HfMnCu2S4 (space group No. 121), at 300 K by r2SCAN meta-GGA -> frequency below which heat is carried in 100 nm grains (50%) 40 cm-1, frequency below which heat is carried in 100 nm grains (90%) 76 cm-1
Nd3Si2O8Cl (space group No. 62), at 600 K by r2SCAN meta-GGA -> frequency below which heat is carried in 100 nm grains (50%) 65 cm-1, frequency below which heat is carried in 100 nm grains (90%) 268 cm-1